DFT results

- aminated monoclinic HfO2(001), with 3.8 bridging NH2 and 3.8 bridging OH per nm², F atom (in F5Mo; bonded to Mo; F-Mo 1.88 Å; one of 4 alike) of reacted MoF6 (split into F5Mo (on O) and F (on Hf)), coverage 0.95 per nm²: r2SCAN ΔSCF on r2SCAN+rVV10 geometries (remark: its lab check passed, but had no case like this; the surface is metastable, as it has a lower form; other products may be lower) F 1s BE (vs. E_vac of the adsorbate-free surface, one-point calibration to experiment) 689.40 eV